DFT results

According to DFT-PBEsol, Pt2GeSi (Pmn2_1, No. 31) (ε_biax = +0.5% in the (010) plane) has a longest distance from Pt to its first shell of neighbours of 3.038 Å and a strain normal to the (010) plane of -0.553 %.
At the DFT-PBEsol level, MnP-type PtSi (ε_biax = -2% in the (001) plane) shows a longest distance from Pt to its first shell of neighbours of 2.906 Å and a strain normal to the (001) plane of 2.048 %.
According to r²SCAN+D3(BJ), Pt4Se7Te (Cm) (-0.8% biaxial strain in the (001) plane) has a longest distance from Pt to its first shell of neighbours of 2.643 Å and a strain normal to the (001) plane of 0.497 %.
According to DFT-PBEsol, Ni2Pt3Fe (P2/m, No. 10) (ε_biax = +0.8% in the (001) plane) has a longest distance from Pt to its first shell of neighbours of 2.699 Å and a strain normal to the (001) plane of -0.583 %.
According to DFT (r2SCAN), Pt6Si5 (P2_1/m, No. 11) (uniaxial strain ∥ [010]: -3%) has a longest distance from Pt to its first shell of neighbours of 3.017 Å and a mean transverse strain of 1.027 %.
According to DFT-PBEsol, Ni2PtPd (C2/m) (-2% biaxial strain in the (001) plane) has a longest distance from Pt to its first shell of neighbours of 2.690 Å and a strain normal to the (001) plane of 2.193 %.
At the DFT-PBEsol level, CrPtO2 (C2/m, No. 12) (uniaxial strain ∥ [001]: +1.2%) shows a longest distance from Pt to its first shell of neighbours of 2.015 Å and a mean transverse strain of -0.457 %.
At the DFT-PBE level, PtNi3Ge2Si2 (Pm) (at 6 GPa) shows a longest distance from Pt to its first shell of neighbours of 2.863 Å and a change in volume of -3.632 %.